Calculated properties

HSE06 predicts that Ho4Si2O7S3 (space group I41/amd) (remark: 4f levels left out) has a computed minimum vertical gap between the valence and conduction bands of 3.62 eV. r2SCAN predicts that BaTiS3 (space group Pnma) has a 5p-projected electron count per Ba site in the occupied bands of 6.0, a band center ε_5p − E_VBM of occupied Ba states of -12.19 eV, a 3d-projected electron count per Ti site in the occupied bands of 2.6, a 3p-projected electron count per S site in the occupied bands of 4.9 and a band center ε_3p − E_VBM of occupied S states of -2.39 eV. r2SCAN gives Ca2LaRu (space group Pnma) a ruthenium site moment of 0.09 μB. r2SCAN+rVV10 shifted to the HSE06 gap gives InCl4 (space group C2/m) a direct optical absorption onset E_onset at 1 μm⁻¹ of 5.16 eV, a computed onset energy in excess of the band gap Eg of 0.90 eV, a direct optical absorption onset E_onset at 10 μm⁻¹ of 6.12 eV, a direct absorption coefficient at 589 nm of 0.00 per μm and an ideal solar cell efficiency η (thickness L = 0.5 μm, direct absorption) of 0.0 %. r2SCAN gives CaAcPH2 (space group Cmcm) a CBM effective mass of 0.36 m_e. r2SCAN predicts that YbGa4 (space group C2/m) has a reflectance at 450 nm of 61 %, a reflectance at 550 nm of 59 %, a reflectance at 633 nm of 58 % and a reflectance at 650 nm of 58 %. r2SCAN predicts that Sc2FeCu (space group Fm-3m) has a Sc 3d partial density of states at the Fermi level per eV per Sc atom of 0.83, a Fe 3d partial density of states at the Fermi level per eV per Fe atom of 0.88 and a Cu 3d partial density of states at the Fermi level per eV per Cu atom of 0.17. r2SCAN+rVV10 predicts that Ba2AgSb (space group Amm2) has an optical absorption per unit volume of a small spherical particle in water between 400 and 700 nm of 16 μm²/μm³ and an optical absorption per unit volume of a small spherical particle in water between 700 and 1350 nm of 5.5 μm²/μm³. r2SCAN predicts that Ca2Ni2Ga (space group Immm) has a Ca 3d partial density of states at the Fermi level per eV per Ca atom of 0.23, a Ni 3d partial density of states at the Fermi level per eV per Ni atom of 0.39, a Ga 4s partial density of states at the Fermi level per eV per Ga atom of 0.037 and a Ga 4p partial density of states at the Fermi level per eV per Ga atom of 0.63. r2SCAN+rVV10 predicts that Ti2PTe2 (space group R-3m) has a total DOS at the Fermi energy calculated with SOC of 0.40 per eV per atom. r2SCAN predicts that CoPt6Zn (space group P4/mmm) has a relative change in magnetic moment per unit volumetric strain, (dM/M)/(dV/V) of 0.40 and a bulk modulus of 241 GPa. r2SCAN+rVV10 predicts that BaSrNiCu (space group R3m) has a Vzz at the Cu nucleus of 5.15 ×10²¹ V/m², a copper electric field gradient (EFG) asymmetry parameter of 0.00, a magnitude of the Cu quadrupole coupling constant of 27.4 MHz and a position of the highest-frequency peak in the copper NQR spectrum of 13.7 MHz.